Simulation summary

| Formula | Space group | Case | Functional | Remark | Result | measured |
|---|---|---|---|---|---|---|
| Zr3Zn4In2 | C2/m | (110) facet, 7.9 Å thin film | GGA-PBEsol | - | surface energy 1.76 J/m² | - |
| AgCu4Al3 | P3m1 | (11-20) facet, 4.1 Å thin film | HISS | doubtful: it includes the strain energy of another functional's geometry | surface energy 1.22 J/m² | - |
| Cd3Hg2ZnTe6 | Pm | neutral mercury vacancy defect (v_Hg) (site 2 of 2), 24-site supercell | GGA-PBEsol | - | computed widest gap near the Fermi level 0.431 eV; computed gap between filled and empty levels 0.000 eV | - |
| Ca3HfZr2N6 | C2/m | (100) facet, 21.1 Å thin film | r²SCAN | - | ionization potential 3.39 eV | - |
| Mg2Sc3MnS8 | R-3m | - | PBEsol+DMFT | - | largest lasting moment of a d shell in the paramagnet 3.913 μB; largest instantaneous moment of a d shell 4.043 μB | - |
| ZnPbF6 | R-3 | (10-10) facet, 7.6 Å thin film | HSE | - | computed smallest direct gap 2.285 eV | - |
| CdSe | Fm-3m | gadolinium atom occupying a cadmium lattice site (Gd_Cd), 1/16 substitution | GGA-PBEsol | - | density of states within about 0.4 eV of the Fermi level 0.163 states/eV per atom; spin polarisation near the Fermi level -59.09 %; net spin moment of the cell 7.007 μB; largest spin moment on one atom 6.866 μB | - |
| Pt8Au | Immm | - | PET-OMAD-S (machine-learned potential) | - | shear modulus (Hill average) 38.26 GPa; Young's modulus (Hill average) 109.2 GPa; Poisson's ratio (Hill average) 0.427; longitudinal speed of sound in a polycrystal 3.743 km/s; transverse speed of sound in a polycrystal 1.339 km/s; elastic Debye temperature 182.9 K | - |
| Ba2TiSnO6 | Pmm2 | phosphorus atom occupying an oxygen lattice site (P_O) (site 1 of 5), 1/24 substitution | GGA-PBEsol | - | net spin moment of the cell 1 μB; largest spin moment on one atom 0.407 μB | - |
| GaSi2P | I-42d | - | r²SCAN | - | energy of formation -0.07 eV per atom | - |
| 4Hb-TaSe2 | - | aluminum atom occupying a tantalum lattice site (Al_Ta) (site 1 of 2), 1/12 substitution | HSE06+D3(BJ) | - | density of states within about 0.4 eV of the Fermi level 0.412 states/eV per atom | - |
| Ti8C5 | R-3m | tin atom occupying a titanium lattice site (Sn_Ti) (3-fold site), 1/16 substitution | optB88-vdW | - | density of states within about 0.4 eV of the Fermi level 0.491 states/eV per atom | - |
| KCdAs | P4/nmm | (100) facet, 11.3 Å thin film | LDA | doubtful: it includes the strain energy of another functional's geometry | surface energy 0.53 J/m² | - |
| CrSeBr | Pmmn | sheet, 2 layers | HSE | - | electron affinity 5.55 eV | - |
| In2S3 | R-3c | yttrium atom occupying an indium lattice site (Y_In), 25% Y-doped | RS-DDH | - | computed widest gap near the Fermi level 2.078 eV; computed gap between filled and empty levels 2.078 eV | undoped In2S3 (I41/amd): band gap 2.1 eV |
| MgY2Rh | P4/mmm | calcium atom occupying a magnesium lattice site (Ca_Mg), 1/8 substitution | r²SCAN | - | lattice constant a 3.450 Å; lattice constant c 8.344 Å; mean distance from the doped site to its 12 nearest neighbours 3.543 Å; change in volume per atom 3.146 % | - |
| SrAu2AgZn2 | P-3m1 | neutral native gold interstitial (Au_i), 36-site supercell | BLYP | - | density of states within about 0.4 eV of the Fermi level 0.378 states/eV per atom | - |
| AuSnBi | R3 | - | GGA-PBEsol | - | density of states within about 0.4 eV of the Fermi level 0.473 states/eV per atom | - |
| TiTaCo2 | P4/mmm | - | AM05 | - | density of states within about 0.4 eV of the Fermi level 0.825 states/eV per atom | - |
| Ti2PtAl3 | P63/mmc | - | WC | doubtful | reflectance at 589 nm 53.18 %; refractive index at 589 nm 2.845; extinction coefficient at 589 nm 3.086; refractive index at 193 nm 1.319; extinction coefficient at 193 nm 2.481 | - |
| RbNbAsO5Cl | P4/nmm | (100) surface, 10.0 Å film | r2SCAN+D3(BJ)-ATM | - | surface energy 0.60 J/m² | - |
| InGa4As4Sb | Cm | (010) facet, 8.2 Å thin film | GGA-PBEsol | - | electron affinity 3.97 eV | - |
| Au3In2Bi | Cmcm | - | GGA-PBEsol | - | lowest optical phonon at the zone centre (negative if imaginary) 38.02 cm⁻¹ | - |
| BaGeP2 | I-42d | (110) surface, 5.1 Å film | r²SCAN | - | surface energy 0.47 J/m² | - |